an O vacancy in amorphous Ga2O3, 32 sampled sites that can trap electrons, Fermi level at the conduction band minimum
functional: HISS
remark: a learned potential made the glass; not checked against measurements
fraction of sites with thermodynamically stable charge state 0: 100 %

substitutional F on the O site in amorphous In-Ga-O (In:Ga = 2:1), at an O position whose bonds to In were 2.12, 2.15, 2.24 and 2.26 Å long before the defect was created
functional: HISS
remark: a learned potential made the glass; not checked against measurements; one site in one model
energy of the oxygen vacancy filling reaction with half a molecule of F2 (defect charge 0 unfilled and +1 filled, Fermi level at the conduction band minimum, negative if favoured): -4.89 eV
energy of the oxygen vacancy filling reaction with half a molecule of F2 (defect charge +2 unfilled and +1 filled, Fermi level at the conduction band minimum, negative if favoured): -5.20 eV

amorphous Ga-Zn oxide (Ga:Zn = 2:1), O atom (bonded to 3 Ga; 2.74 Å from the defect) at an O vacancy (charge 0; the missing O was bonded to 2 Ga and 1 Zn; nearest metals Ga at 1.5 Å, Ga at 1.7 Å, Zn at 2.2 Å, Ga at 3.2 Å and Ga at 3.3 Å)
functional: HSE06 on r²SCAN geometries
remark: such values missed their lab check; a learned potential made the glass
C_Q (e²qQ/h) of ¹⁷O: 5.72 MHz

the gas-phase dissociative ionization e⁻ + CF2=C=CF2 → C3F3 + F⁺ + 2 e⁻, parent molecule: tetrafluoroallene
functional: r²SCAN-D4//ωB97X-D3(BJ)
thermochemical threshold at 0 K: 22.46 eV

gas-phase dissociation Ti(NMe2)2(OH)2 → Ti(NMe2)2(OH) + OH
functional: B2GP-PLYP-D3(BJ)//ωB97X-D3(BJ)
remark: not checked against measurements
ΔE_diss(0 K): 4.94 eV

cyclo[CH(SiI3)CHCHCHCH](ads) → cyclo[CH(SiI2)CHCHCHCH](ads) + I(ads) over Si-terminated CoSi2 (111)
functional: rev-vdW-DF2
remark: not checked against measurements
energy of reaction with all species adsorbed separately: -1.19 eV

gaseous TiCp(NH2)3, name: triamido(cyclopentadienyl)titanium
functional: r²SCAN-D4//ωB97X-D3(BJ)
remark: not checked against measurements
first vertical ionization energy: 7.90 eV
adiabatic IP (cation undergoes rearrangement): 7.76 eV
electron affinity (adiabatic): 0.07 eV
VDE (anion): 0.53 eV

zinc blende ZnSe, fluorine at the selenium position
functional: r2SCAN
net atomic charge of F from Bader analysis, defect charge state +1: -0.79 e
net atomic charge of F from Bader analysis, defect charge state -1: -0.82 e